[transition-state theory on HSE06-D3(BJ)//r2SCAN+rVV10 with a CCSD(T) cluster correction] amorphous SiO2 slab terminated with OH at an areal density of 4.1 nm⁻², etch step (*O)2SiF2 + CF4(g) → (*O)SiF3 + *OCF3 (CF4 breaking the Si-O back bond; once the site has reacted with 1 HF), attack on the 1.61 Å bond of the Si with pre-reaction bonds to F (1.57, 1.58 Å) and O (1.60, 1.61 Å), in a cell of 1.45 nm² (remark: r2SCAN+rVV10 missed its lab check on barriers; one patch of a glass that a learned potential made; one site of one small amorphous model; the surface is metastable, as it has a lower form): log10 of the reaction rate per free site in s⁻¹ from the gas phase at 1 Torr and 25 °C = -50.6, log10 of the reaction rate per free site in s⁻¹ from the gas phase at 1 Torr and 250 °C = -28.1, log10 of the reaction rate per free site in s⁻¹ from the gas phase at 1 Torr and 600 °C = -16.0, log10(k/s⁻¹) for barrier crossing from the adsorbed state at 25 °C = -42.9, log10(k/s⁻¹) for barrier crossing from the adsorbed state at 250 °C = -19.5
[transition-state theory on r2SCAN+rVV10] clean Si(001)-2×1 with rebonded SB steps, reaction Ge2H6(g) → Ge2H5* + H* (dissociative adsorption) at two neighbouring rebonded atoms at a step's foot (bare Si and bare Si), 4.73 nm² cell (remark: this method missed its lab check on barriers; the steps were kept buckled, though a level form with spins is lower in some methods): log10 of the reaction rate per free site in s⁻¹ from the gas at 1 Torr and 800 °C = 4.2, log10 of the reaction rate per free site in s⁻¹ from the gas at 1 Torr and 1000 °C = 3.8